Within DFT (r2SCAN), Y₆Ge₃Se₂S (C2/m) is found to have an average imaginary part of the interband relative permittivity (800–2500 nm) of 13.
SrCaBiF2 (I4mm) was studied in DFT (r2SCAN), where its volume equals 22.0 Å³/atom.